With GFN1-xTB (tight binding), we obtain for Si7C (Pm) (at 7.5 GPa) a volume of 17.7 Å^3/atom.
Calculations on CaBaGeS4 (P21/m) with LAK yield a theoretical smallest direct gap of 3.314 eV.
With PBEsol, we obtain for RbCs3OCl2 (Immm) a softest optical mode frequency at q = 0 (negative if unstable) of -28.67 cm^-1.
With HISS, we obtain for SnRh4Y2Mg2Si3 (C2/m) a theoretical band gap of 0.00 eV.
With GFN1-xTB (tight binding), we obtain for Pb5SSe2Te2 (R-3m) (R-3m order with 43% unlike pairs) a total energy with respect to the R-3m configuration with 29% unlike-atom pairs of -2.944 meV atom⁻¹.
Calculations on CrCs2F4 (I4/mmm) with r2SCAN (remark: not the ground state; doubtful) yield a conduction-band effective mass of 2.98 mₑ.
With SevenNet-0 (machine-learned potential), we obtain for Zr2PdSi2 (Immm) (remark: without LO-TO splitting) a maximum zone-center phonon frequency (no LO-TO splitting) of 425 cm^-1.
Calculations on Sc2SbSe (R-3m) (-2.4% biaxial strain in the (11-20) plane) with MACE-MPA-0 (machine-learned potential) yield a volume of 22.3 Å^3/atom.